formula & symmetry & method & max. polar LO freq. [cm-1] & experimental value \\
\hline
orthorhombic GaIrS & Pmn2$_1$ & DFT (r2SCAN) & 419 & - \\
orthorhombic Li$_4$SnS$_4$ & - & DFT (r2SCAN) & 475 & - \\
cubic Be$_3$Mn$_4$Ge$_3$O$_{12}$S & P$\bar{4}$3n & r2SCAN+U and HSE06 & 878 & - \\
orthorhombic Ca$_6$Co(CN$_2$)$_2$N$_3$ & P2$_1$2$_1$2 & r2SCAN and PBEsol+U & 2093 & - \\
paraelectric SbSI & - & r2SCAN and r2SCAN+rVV10 & 330 & - \\
monoclinic Li$_4$Sr$_3$Ge$_2$N$_6$ & C2/m & DFT (r2SCAN) & 787 & - \\
rhombohedral MgS & R3m & DFT (r2SCAN) & 435 & MgS (NaCl type, Fm-3m): zone-centre LO phonon = 430 cm⁻¹ \\
Bi3InS6 & Cmc21 & r2SCAN and r2SCAN+rVV10 & 348 & - \\
cubic InF$_3$ & Pm$\bar{3}$m & DFT (r2SCAN) & 628 & - \\
trigonal RbFe(SO$_4$)$_2$ & P$\bar{3}$ & r2SCAN+U and HSE06 & 1275 & - \\
monoclinic MgV$_2$O$_4$ & Cm & r2SCAN+U and HSE06 & 760 & - \\
I5K2Pr & Pnma, #62 & r2SCAN and r2SCAN+rVV10 & 156 & - \\